Task: estimate the optPBE-vdW result for Si substituting for Al in Ti7Al (space group Fm-3m) (1 in 4) (remark: doubtful: it includes the strain energy of another functional's geometry).
Answer: substitution energy E_sub -0.6 eV

Task: estimate the DFT-HSE06 result for a substitutional Bi impurity at the Se site (Bi_Se) (8-fold site) in ZrSe2 (space group P4/nmm, #129) (1/16 substitution).
Answer: calculated HOMO-LUMO gap 0.000 eV

Q: What does rVV10 give for a substitutional P impurity at the S site (P_S) in AgHS (space group Aem2, #39) (1/8 substitution)?
A: The unit-cell edge length a is 4.873 angstrom, the unit-cell parameter b is 7.421 angstrom, the lattice parameter c is 6.121 angstrom, the mean nearest-neighbor distance dNN of the dopant site is 1.423 angstrom and the volume change per atom is -2.115 %.

Q: What does DFT-PBEsol give for HfTi4C2N3(110) surface (space group I4mm, #107) (d_slab = 6.5 Å)?
A: The surface energy is 1.6 J/m2.